Calculated properties

Compound, Case, Method, Remark, Result
clean NiSi(010) surface (indexed in Pnma with b as the shortest axis), "surface Ni atom (bonded to 5 Si, and to Ta of the adsorbate; 0.2 Å below the adsorbate-free surface's top heavy atom) beside reacted TaCl5 (split into Cl3Ta (on Ni and Si) and 2 × Cl (on Si)), θ = 0.89 nm⁻²", r2SCAN ΔSCF on r2SCAN+rVV10 geometries, "its lab check passed, but had no case like this; the thin slab distorts; the surface is metastable, as it has a lower form; its calibration, in a metal, may not carry over; other products may be lower", "Ni 2p3/2 BE (vs. EF, one-point calibration to experiment) 853.61 eV"
pristine NiAl (110) facet, "surface Ni atom (bonded to 6 Al and 4 Ni, and to I of the adsorbate; 0.1 Å below the adsorbate-free surface's top heavy atom; one of 2 alike) beside intact adsorbed SiH2I2, θ = 1.08 nm⁻²", PBEsol ΔSCF on r2SCAN+rVV10 geometries, "its lab check passed, but had no case like this; partly dissociated, with a bond stretched by over 18%", "Ni 2p3/2 BE (vs. EF, one-point calibration to experiment) 852.64 eV; ΔBE(Ni 2p3/2) vs. the substrate peak -0.23 eV"